Computed values

gas-phase formation of MoO(NH$_2$)$_4$ and HCl from MoO(NH$_2$)$_3$Cl and NH$_3$ by protonolysis by collision-limit rate theory on PBE0-D3(BJ)//ωB97X-D3(BJ) (remark: the same calculation in ωB97M-V missed its lab check on rates; no saddle was found, and the real rate may be far lower) -> upper bound on log10 k$_{HPL}$ at 100 °C (k in cm³/molecule/s) -23.3, upper bound on log10 k$_{HPL}$ at 200 °C (k in cm³/molecule/s) -20.3, upper bound on log10 k$_{HPL}$ at 300 °C (k in cm³/molecule/s) -18.3, upper bound on log10 k$_{HPL}$ at 400 °C (k in cm³/molecule/s) -16.9
Si(110) surface with all other sites capped by H, band of the symmetric C-H stretch of CH3 bonded to Si (one mode per cell) at the reacting site after the step SiH3CH3(g) → SiH3* + CH3* (at two bonded surface atoms (bare Si and bare Si)), 1.3 nm² cell by r2SCAN+rVV10 (remark: the product may have lower forms) -> average length of the stretching bonds 1.093 angstrom, k$_∥$ (Cartesian, interatomic, along the bond) 30.3 eV/Å²
Si$_2$H$_6$ adsorbed on Ru(10$\bar{1}$5) precovered with 2.4 Me-amd per nm², 1.69 nm² cell, Me-amd: N,N'-dimethylacetamidinate by optB88-vdW//rev-vdW-DF2 (remark: the same calculation in rev-vdW-DF2 missed its lab check on clean surfaces; an adsorbate has partly split; an adsorbed state may be short-lived; it may split as it lands) -> chemisorption or physisorption energy (negative if bound) -3.51 eV
amorphous phase of In-Ga-Zn-O with 2:1:2 cation stoichiometry, O atom (bonded to 1 In, 1 Ga and 2 Zn; to 1 In and 2 Zn without the defect; 3.44 Å from the defect) at interstitial H (charge +1; as a hydroxyl; nearest metals Zn at 2.3 Å, Ga at 2.5 Å, Zn at 2.5 Å, In at 2.7 Å and Ga at 2.9 Å) by r2SCAN (remark: not checked against measurements; a learned potential made the glass; without the cell's charged background, about 0.2 eV higher per unit of positive charge; with the core hole its sign may differ) -> initial-state contribution to the O 1s binding energy shift from the average over O atoms in the defect-free film -0.11 eV, initial-state O 1s core-level shift (CLS) from the same atom's binding energy in the pristine structure 0.38 eV
molybdenum (Mo) [Im$\bar{3}$m], Mn–Mn solute pair (both atoms on Mo lattice sites), 108-site supercell, 3.11 Å apart, on lattice sites 3.15 Å apart, sharing 4 host neighbours, parallel moments by r2SCAN -> change in total relaxation volume on association of the two defects 0.0 Å3, largest displacement among the host lattice atoms 0.03 angstrom, net Bader charge of manganese 0.24 e, shortest manganese-molybdenum distance 2.73 angstrom, off-center displacement of Mn 0.02 angstrom
NH$_2$/NH-terminated β-Si$_3$N$_4$(0001) with 6.0 NH$_2$ nm⁻² and 6.0 NH nm⁻², Si atom (in Cl5H5HfN3Si2; bonded to 2 N, 2 Cl and Si) of the adsorbed product of the step Hf-N-H* + Si2Cl6 → Hf-N-Si(SiCl3)Cl2* + HCl (earlier: HfCl4 binds at N-H and loses Cl as HCl, then NH3 replaces the grafted group's Cl with NH2, releasing HCl (three times); SiCl3 = trichlorosilyl), coverage 0.67 per nm² by r2SCAN on r2SCAN+rVV10 geometries (remark: the product may have lower forms) -> Bader atomic charge q(Si) in the electronic ground state 2.66 e, final-state partial charge on Si from Bader analysis, including the charge of the core hole 1.71 e, extra electrons in the adsorbate's Bader volumes with the core hole relative to the ground state (overestimate of charge transfer) 0.15
gallium(III) nitride (GaN), gallium-site scandium neighboring gallium-site lithium, charge -1, spin 1/2, about C1 symmetry, nucleus: Ga with 4 N at 1.93 to 1.95 Å, 1.94 Å from the atom with the most spin, the lower in isotropic coupling's size of 2 such by HSE06 (remark: the isotropic part lacks core polarization) -> isotropic hf interaction constant a of ⁶⁹Ga -99.7 MHz, dipolar hyperfine coupling T(⁶⁹Ga) (A∥ = A$_{iso}$ + 2T) -0.59 MHz
aluminium nitride (AlN), aluminum-site tungsten, charge +2, 1 unpaired electron by HSE06 (remark: from a small supercell, whose images affect the defect strongly; the force constants are rough) -> harmonic tungsten–nitrogen stretch constant for the 2 closest nitrogen atoms 18.4 eV/Å², W–N bond-stretching force constant k (3rd closest N atom) 18.5 eV/Å², W–N stretching force constant for the 4th nearest N atom 15.6 eV/Å²
*CH$_3$N(CH$_2$)CH$_2$ → *CH$_2$N(CH$_2$)CH$_2$ + *H over Pt(111) by optB88-vdW//rev-vdW-DF2 (remark: not checked against measurements) -> reaction energy for separately adsorbed reactants and products -0.26 eV
monoclinic hafnium dioxide, hafnium-site scandium neighboring oxygen-site sulfur, charge 0, spin 1/2, on the O site with 3 Hf at a mean 2.08 Å, about C1 symmetry, nucleus: O with 3 Hf at 2.08 to 2.15 Å, 2.99 Å from the atom with the most spin by HSE06 (remark: this charge is never the stable one) -> isotropic hyperfine parameter a for ¹⁷O -7.41 MHz, anisotropic part b of the ¹⁷O hyperfine interaction (A∥ = a$_{iso}$ + 2b) -4.20 MHz, ¹⁷O quadrupolar coupling constant C$_Q$ 1.85 MHz, nuclear quadrupole coupling asymmetry η 0.54, net unpaired spin inside the atomic Voronoi polyhedron 0.028 electrons, atomic s spin population ρ$_s$ (PAW sphere) 0.001 electrons
H-passivated Si$_{0.5}$Ge$_{0.5}$(100)-2×1 (one H on every dimer atom) after an uptake of 3.3 HF/nm², recoil ejection of H from the surface, kick along the outward normal to the H atom, which has 1 H-Ge bond to the surface and lies 1.79 Å below the highest atom, 1.22 nm² cell at 0 K by r2SCAN+rVV10 on r2SCAN geometries (remark: not checked against measurements) -> neutral H removal energy at frozen geometry 3.21 eV
TMEDA* → CH$_3$N(CH$_2$)CH$_2$CH$_2$N(CH$_3$)CH$_3$* + H* on CoSi$_2$(110) with Co/Si termination, tmeda: tetramethylethylenediamine by harmonic transition-state theory on rev-vdW-DF2 (remark: this method missed its lab check on barriers) -> log10 of the forward rate constant in s⁻¹ at 200 °C 5.0, log10 of the forward rate constant in s⁻¹ at 300 °C 6.5, log10 of the forward rate constant in s⁻¹ at 400 °C 7.6, log10 of the reverse reaction rate per site in s⁻¹ at unit coverages and 300 °C 5.7, log10 of the reaction probability per incident gas molecule at 300 °C -0.8
α-cristobalite SiO2(101) with 4.9 single silanols per nm², band of the rock of CH3 bonded to Si (mixed with the antisymmetric Si-C stretch of CH3 bonded to Si; the 3rd highest in wavenumber of 3 such; 2 modes per cell) at the reacting site before the step O-SiMe3* + AlMe2(OiPr) → O-AlMe(OiPr)* + SiMe4 (earlier: SiMe3(NMe2) binds at O-H and loses NMe2 as HNMe2), 1.6 nm² cell by r2SCAN+rVV10 (remark: such values missed their lab check in r2SCAN+rVV10) -> intensity-weighted average harmonic wavenumber 686 cm^-1, harmonic frequency of the deuterated isotopologue (D replacing H) 537 cm^-1
α-aluminium oxide [R$\bar{3}$c], aluminum-site silicon neighboring aluminum-site germanium, charge +1, spin 1/2, about C1 symmetry by DD-PBE0 on HSE06 geometries (remark: this charge is never the stable one) -> spin population summed over all Al atoms 0.01 electrons, spin population summed over all Ge atoms 0.40 electrons, spin population summed over all O atoms 0.58 electrons, spin population summed over all Si atoms 0.00 electrons
antipolar orthorhombic (Pbca) Hf0.75Zr0.25O2 with Ca on 3.12% of the cation sites and compensating vacancies on 1.56% of the O sites, stress-free, one quasi-random Hf23Zr8CaO63 cell by r2SCAN (remark: not checked against measurements) -> total energy relative to the ferroelectric orthorhombic phase (Pca21) -15.4 meV per formula unit
interstitial O near the a-La$_2$O$_3$/a-SiO$_2$ interface, 1.8 Å into the amorphous La2O3 from interface 1, bonded to 4 La at charge +2, bonded to 4 La at charge -2 by HISS (remark: one site in one model; a metastable level in HSE06; includes a wider rearrangement of the stack; the defect moves or rebonds away from this site; not converged with the cell's size; the same calculation in HSE06 missed its lab check) -> trap energy E$_T$ − E$_V$ for the 0/-1 transition, with respect to the a-La$_2$O$_3$ valence band 3.00 eV, trap energy E$_T$ − E$_V$ for the -1/-2 transition, with respect to the a-La$_2$O$_3$ valence band 1.54 eV
wurtzite BeO [P63mc], Br migration by the interstitial mechanism, path: the lowest for long-range travel within one plane, charge +1 by HSE06 (remark: not checked against measurements) -> activation barrier for hopping 2.25 eV
amorphous In-Ga-Zn oxide (In:Ga:Zn = 1:2:1), Ga atom (neighbours O at 1.84, 1.85 and 1.87 Å; nearest metal Zn at 2.69 Å; 1.87 Å from the defect) with the most spin in its sphere at an O vacancy holding one H (charge 0; as H on metal; the missing O was bonded to 2 Ga and 1 Zn; nearest metals Zn at 1.7 Å, Ga at 1.9 Å, Ga at 1.9 Å, Ga at 3.1 Å and Zn at 3.3 Å) by HSE06 on r2SCAN geometries (remark: a learned potential made the glass; it may ionize in a larger cell; this form is never the stable one in HSE06) -> s contribution to the local spin moment in the PAW sphere 0.114 electrons, α minus β p-electron population in the atom's PAW sphere 0.096 electrons, local d spin magnetization in the PAW sphere 0.010 electrons
InAlP$_2$(P-4m2):S_P 3.12%, 6.8×10²⁰ cm⁻³, ordered alloy, periodic array of neutral dopants, at the undoped r2SCAN lattice, no spin-orbit coupling by r2SCAN (remark: the same calculation in HSE06 missed its lab check; the sampled k-points may miss some valleys) -> E$_F$ − E$_V$ 2.178 eV, m*$_{opt}$ (electrons) 0.436 m_0, plasma energy E$_p$ without background dielectric screening 1.47 eV
SiO2 on GaN(1-100), Si atom (bonded to 4 O at 1.60 to 1.75 Å; 2.7 Å from the defect's centre; 2.7 Å into the amorphous SiO2 from the interface) at an O vacancy (charge +2; 4.3 Å into the amorphous SiO2 from the interface) in a stack by HSE06 ΔSCF (remark: atoms' shifts narrowly missed their lab check; one small model of the interface; the frozen core made Si's shifts 12% too large in test molecules) -> ΔE$_B$(Si 2p) relative to the same atom in the defect-free system 1.64 eV
zinc(II) oxide (ZnO), zinc-site copper, charge +1, 2 unpaired electrons, no free-carrier scattering, 1e20 defects/cm³, averaged over directions by PBEsol (partly with r2SCAN force constants) + T-matrix and Boltzmann transport (remark: the same calculation in r2SCAN missed its lab check on dopants that give free carriers; the defect's scattering is probably a little low; leaves out scattering by the defect's spin or reorientation; the change in the bonds probably reaches beyond the atoms calculated; from a small supercell, whose images affect the defect strongly; sensitive to a small gap between the defect's levels) -> lattice thermal conductivity κ$_L$ at 200 K 55.5 W/m-K, lattice thermal conductivity κ$_L$ at 400 K 26.6 W/m-K, lattice thermal conductivity κ$_L$ at 600 K 16.7 W/m-K
reactant complex of the gas-phase reaction Hf(CH3O)(MeCp)2(CH3) + HOSiH2OSiH2OH → Hf(OSiH2OSiH2OH)(CH3O)(MeCp)2 + CH4, singlet; path: direct proton transfer from the second OH; second reactant: a molecular model of a pair of neighbouring silanols; surface modeled: silica by ωB97X-D3(BJ) -> Hf–C distance (bond broken in the reaction) 2.25 angstrom, Mayer bond index of the Hf-C bond that the reaction cleaves 1.15, H-O distance (shorter bond that the reaction breaks) 0.97 Å, H-O Mayer bond order (shorter bond that the reaction breaks) 0.85, H-O distance (longer bond that the reaction breaks) 0.98 Å, H-O Mayer bond order (longer bond that the reaction breaks) 0.86
amorphous gallium zinc oxide with an atomic Ga:Zn ratio of 1:1, Ga atom (with a share of the trapped electrons; neighbours O at 1.90, 1.91 and 2.09 Å; nearest metal Zn at 2.52 Å; 1.62 Å from the defect) at an O vacancy (charge 0; the missing O was bonded to 2 Ga and 1 Zn; nearest metals Zn at 1.5 Å, Ga at 1.6 Å, Ga at 2.5 Å, Zn at 3.0 Å and Ga at 3.3 Å) by HSE06 on r2SCAN geometries (remark: such values missed their lab check; a learned potential made the glass; the sign means little, as η is near 1) -> ⁷¹Ga NMR quadrupolar coupling parameter C_Q -32.9 MHz, asymmetry parameter of the nuclear quadrupole interaction 1
4H-carborundum [P6$_3$mc], vacant carbon site neighboring silicon-site vanadium, 4H polytype, charge +1, spin 1, on the hexagonal site of C and the hexagonal site of Si, about C3v symmetry, nucleus: Si with 3 C at 1.86 Å, 2.95 Å from the atom with the most spin, mean of 3 alike by HSE06 (remark: the isotropic part lacks core polarization) -> ²⁹Si isotropic hyperfine coupling constant 2.65 MHz, ²⁹Si anisotropic HFCC A$_{aniso}$ (A∥ = A$_{iso}$ + 2A_aniso) -1.91 MHz